Computed values

With MACE-MPA-0 (machine-learned potential), we obtain for neutral antisite tantalum on the niobium sublattice (site 1 of 3) in ordered Ta0.25Nb0.75N [Pmm2, no. 25] (32-atom host supercell, chemical potentials taken from the elemental phases) a ΔEf of 0.0 eV.
Calculations on a neutral Si vacancy (site 2 of 2) in Pd6Si2Ge [P3] (27-atom cell, from the pure elements) with PBEsol yield a ΔEf of 3.0 eV.
With PBE, we obtain for a neutral S vacancy in CaS [R-3m] (under +1.2% of biaxial strain in the (111) plane, 32-atom cell, Ca-rich) a ΔEf of 0.4 eV.
Calculations on neutral boron in an interstitial position in CaF2-type CoSi2 (48-atom host supercell, chemical potentials taken from the elemental phases) with PET-MAD-S 1.6 (machine-learned potential) yield a ΔEf of 1.5 eV.
Calculations on a neutral Si vacancy (next to 4 Si) in SnSi3 [Pmn21] (32-atom cell, Sn-rich) with PBEsol yield a ΔEf of 1.9 eV.
With SevenNet-0 (machine-learned potential), we obtain for a neutral copper vacancy in As1 Cu1 Na1 [P63/mmc, no. 194] (24-atom host supercell, chemical potentials taken from the elemental phases) a ΔEf of 1.0 eV.
With PBEsol, we obtain for a neutral scandium vacancy (site 1 of 2) in Al1 O6 Sc2 Y1 [Cm, no. 8] (30-atom host supercell, chemical potentials taken from the elemental phases) a ΔEf of 12.5 eV.
Calculations on a neutral magnesium vacancy in cubic MgO2 (24-atom supercell, Mg-rich conditions) with PBEsol (remark: doubtful: it includes the strain energy of another functional's geometry) yield a ΔEf of 8.1 eV.